DFT results

1. tetragonal AlPO<sub>4</sub> (space group I-4): r²SCAN+rVV10 ρ 2.28 g/cm³, E<sub>compound</sub> − E<sub>competing</sub> phases 21 meV/atom, cohesive energy of the solid 5.98 eV/atom; vs observed: AlPO4 (berlinite, hexagonal, P3121): density 2.618 g/cm³ (X-ray)
2. orthorhombic Ba<sub>5</sub>In<sub>4</sub>Te<sub>4</sub>S<sub>7</sub> (space group Imm2): AMSET without the carriers' screening of phonons (r²SCAN's bands fitted to HSE06's, with spin-orbit coupling) relative contribution of polar optical phonons to hole scattering in the pure crystal at 900 K 96 %, ratio of the maximum p-type power factor along the best axis to the worst-axis power factor at the same carrier concentration (AMSET, 900 K) 18.8, (S²σ)_max for hole doping along the highest-PF axis (AMSET, T = 900 K) 1.9 μW/(cm K²), p-type conductivity at p = 10¹⁹ cm⁻³ and 900 K (AMSET) 3 S/cm, hole mobility at p = 10¹⁹ cm⁻³ and 900 K (AMSET) 2 cm2/V·s